{"compound": "RhCl3 + GeH4 → RhHCl2 + GeH3Cl (gas-phase ligand exchange)", "method": "ωB97X-D3(BJ)", "length of the newly formed Rh–H bond in the first product [Å]": 1.51, "Mayer bond order of the new Rh-H bond in the first product": 0.94, "net atomic charge of Rh in the first product by Hirshfeld partitioning [e]": 0.44, "interatomic distance R(Ge-Cl) of the newly created bond in the second product [Å]": 2.15, "Mayer bond order between the newly bonded Ge and Cl atoms in the second product": 1.01, "Hirshfeld charge on Ge in the second product [e]": 0.33}